First-principles data

We ran ωB97X-D3(BJ) on the product complex of the gas-phase reaction Ru(EtCp)2 + Si(NH2)4 → Ru(NHSi(NH2)3)(EtCp) + EtCpH (singlet; second reactant: a molecular model of an amino group; surface modeled: silicon nitride; EtCpH: 1-ethylcyclopentadiene) and found that its Ru-C distance (bond that the reaction breaks) is 2.16 Å, its Ru-C Mayer bond order (bond that the reaction breaks) is 1.38, its H-N distance (bond that the reaction breaks) is 2.38 Å, its H-N Mayer bond order (bond that the reaction breaks) is 0.02, its Ru-N distance (bond that the reaction forms) is 2.12 Å and its Ru-N Mayer bond order (bond that the reaction forms) is 0.55.
When interstitial W in zinc-blende AlP in F-43m is calculated with r2SCAN with HSE06 band edges (remark: a lower state may be missing; spin-orbit coupling matters here, and is left out; less sure for a partly filled d or f shell), the transition level above valence band (+2/+1) is 0.75 eV, the transition level below conduction band (+2/+1) is 1.54 eV, the transition level above valence band (+1/0) is 1.35 eV and the transition level below conduction band (+1/0) is 0.93 eV.